Simulation summary

Compound	Symmetry	Theory	Atomic volume [A^3/atom]
triclinic Bi1 In15 La15 O48 Tl1	P1, No. 1	HSE06	14.1
cubic In28 Li1 Ni12	Pm$\bar{3}$m, No. 221	r2SCAN	19.1
MnRu3Ga4	Im-3m	r2SCAN	13.6
tetragonal In1 Li1 Sb4 Sn2	I$\bar{4}$2m, No. 121	r2SCAN+rVV10	33.3
monoclinic Bi1 Li1 Na2 O4	P2/c, No. 13	r2SCAN+rVV10	11.8
orthorhombic Hf2 Mg1 O5	Cmcm, No. 63	r2SCAN	13.2
monoclinic In2 Li5 S4 Sb1 Se2 Te2	P2, No. 3	r2SCAN+rVV10	25.2
Cs9K3Mn2W4O24	P1	r2SCAN+U	21.4